According to DFT (r2SCAN), the (110) facet of orthorhombic YPdGa2 [Cmcm] (terminated by 2 Ga over Pd) has an outer atoms move out from slab middle (Ga) of -0.17 Å.

At the r2SCAN+U level, the (001) facet of tetragonal YCrO4 (yttrium chromate(V)) [I41/a] (terminated by 2 O over YCr) shows an outer atoms move out from slab middle (O) of 0.02 Å.

At the r2SCAN+U level, the (010) facet of monoclinic Li3TiF6 (lithium hexafluorotitanate(III)) [C2/c] (terminated by 3 Li over Li6F12) shows an outer atoms move out from slab middle (Li) of -0.46 Å.

According to r2SCAN+rVV10, the (11-1) facet of monoclinic Cs2GeSe3 [C2/m] (terminated by Cs over Se) has an outer atoms move out from slab middle (Cs) of -0.22 Å.

At the DFT (r2SCAN) level, the (01-12) surface of Zr3NbC4 [R-3m] (ending in half a plane of Zr over 2 C) shows an outer atoms move out from slab middle (Zr) of -0.12 Å.

According to r2SCAN+rVV10, the (110) surface of C2H5CdN3O5S [P-1] (ending in H over H, H, H, O, O, CN and H) has an outer atoms move out from slab middle (H) of -0.10 Å.

According to DFT (r2SCAN), the (100) surface of B2 TiCo [Pm-3m] (ending in half a plane of Co over Ti) has an outer atoms move out from slab middle (Co) of -0.26 Å.

According to DFT (r2SCAN), the (0001) facet of trigonal Sc9Al3N2 [P-3m1] (terminated by Sc3Al over N, Sc3Al and N) has an outer atoms move out from slab middle (Sc) of 0.03 Å and an outer atoms move out from slab middle (Al) of -0.06 Å.

According to r2SCAN+rVV10, the (30-1) surface of NiTeF2 [P2/c] (ending in F over NiTe) has an outer atoms move out from slab middle (F) of 0.01 Å.

At the DFT (r2SCAN) level, the (100) facet of tetragonal TaAgAu [P4/nmm] (terminated by a half-occupied layer of TaAgAu over TaAgAu) shows an outer atoms move out from slab middle (Ta) of -0.22 Å, an outer atoms move out from slab middle (Ag) of -0.13 Å and an outer atoms move out from slab middle (Au) of -0.05 Å.

At the DFT (r2SCAN) level, the (0001) facet of hexagonal V3S4 (trivanadium tetrasulfide) [P63/m] (terminated by V3S4 over V3S4) shows an outer atoms move out from slab middle (V) of -0.40 Å.

At the DFT (r2SCAN) level, the (331) facet of fluorite ceria (terminated by O over Ce) shows an outer atoms move out from slab middle (O) of -0.06 Å.

At the DFT (r2SCAN) level, the (10-10) facet of hexagonal Ir2Al5 [P63/mmc] (terminated by a half-occupied layer of Al over Al) shows an outer atoms move out from slab middle (Al) of -0.08 Å.

According to r2SCAN+rVV10, the (10-11) facet of trigonal BaCa2P2 [P-3m1] (terminated by Ca over P) has an outer atoms move out from slab middle (Ca) of -0.13 Å.

According to DFT (r2SCAN), the (0001) surface of CdGeO3 ilmenite [R-3] (ending in Cd over 3 O) has an outer atoms move out from slab middle (Cd) of -0.41 Å.

At the DFT (r2SCAN) level, the (112) facet of tetragonal UFeGa5 [P4/mmm] (terminated by 2 Ga over UFeGa) shows an outer atoms move out from slab middle (Ga) of 0.03 Å.

According to DFT (r2SCAN), the (101) facet of alpha-BaHf(PO4)2 (terminated by O over O and 2 O) has an outer atoms move out from slab middle (O) of -0.30 Å.

At the DFT (r2SCAN) level, the (100) facet of tetragonal SrMg4Ge2 [P42/mnm] (terminated by a half-occupied layer of Sr over Mg) shows an outer atoms move out from slab middle (Sr) of -0.21 Å.

At the DFT (r2SCAN) level, the (10-11) facet of rhombohedral Hf3Al4C6 [R-3m] (terminated by C over Hf and Al) shows an outer atoms move out from slab middle (C) of -0.36 Å.

At the DFT (r2SCAN) level, the (10-10) surface of Tb3WO6(BO3) [P63] (ending in O over O and O) shows an outer atoms move out from slab middle (O) of 0.03 Å.

According to r2SCAN+rVV10, the (101) facet of orthorhombic RhBi3 [Pnma] (terminated by Bi over Bi, Bi and Bi) has an outer atoms move out from slab middle (Bi) of -0.01 Å.

According to r2SCAN+rVV10, the (01-11) facet of trigonal GST (terminated by Te over Ge) has an outer atoms move out from slab middle (Te) of -0.04 Å.

According to r2SCAN+rVV10, the (110) facet of monoclinic Cs2Ge2Se5 [C2/c] (terminated by Cs over Se and 2 Se) has an outer atoms move out from slab middle (Cs) of -0.36 Å.

According to r2SCAN+rVV10, the (110) facet of cubic Sb (antimony) [Pm-3m] (terminated by Sb over Sb) has an outer atoms move out from slab middle (Sb) of -0.03 Å.

At the DFT (r2SCAN) level, the (110) facet of rock-salt lutetium monoselenide [Fm-3m] (terminated by a half-occupied layer of LuSe over LuSe) shows an outer atoms move out from slab middle (Lu) of -0.42 Å and an outer atoms move out from slab middle (Se) of 0.22 Å.

At the DFT (r2SCAN) level, the (110) facet of tetragonal La2YSi2 [P4/mbm] (terminated by a half-occupied layer of Y over La) shows an outer atoms move out from slab middle (Y) of -0.17 Å.

At the r2SCAN+rVV10 level, the (11-2) facet of monoclinic La6SiP2Se3 [C2/m] (terminated by La6SiP2Se3 over La6SiP2Se3) shows an outer atoms move out from slab middle (P) of -0.04 Å, an outer atoms move out from slab middle (Se) of 0.08 Å and an outer atoms move out from slab middle (Si) of 0.04 Å.

At the DFT (r2SCAN) level, the (001) surface of β-MoB [Cmcm] (ending in MoB over MoB) shows an outer atoms move out from slab middle (Mo) of -0.11 Å and an outer atoms move out from slab middle (B) of -0.04 Å.

At the r2SCAN+U level, the (11-20) facet of 2H-silver ferrite (terminated by AgFeO2 over AgFeO2) shows an outer atoms move out from slab middle (Ag) of -0.06 Å, an outer atoms move out from slab middle (Fe) of -0.21 Å and an outer atoms move out from slab middle (O) of 0.00 Å.

At the DFT (r2SCAN) level, the (11-2) facet of monoclinic CaScO(AsO4) [C2/c] (terminated by O over O and O) shows an outer atoms move out from slab middle (O) of -0.50 Å.

At the DFT (r2SCAN) level, the (100) surface of W2C [Pnnm] (ending in half a plane of C over W) shows an outer atoms move out from slab middle (C) of -0.25 Å.

At the DFT (r2SCAN) level, the (010) surface of Ca2InRhO6 [P21/c] (ending in O over O and Ca) shows an outer atoms move out from slab middle (O) of -0.27 Å.